First-principles data

With r²SCAN, we obtain for Cs2BiH (space group Pnma) a ΔE_f of -0.39 eV/atom.

With r2SCAN+U, we obtain for In3Cr5O12 (space group R3) a ΔE_f of -2.13 eV/atom.

Calculations on Bi2ScInO6 (space group R3) with r²SCAN yield a ΔE_f of -2.04 eV/atom.

With r²SCAN, we obtain for AlNbO3 (space group P-6m2) a ΔE_f of -2.93 eV/atom.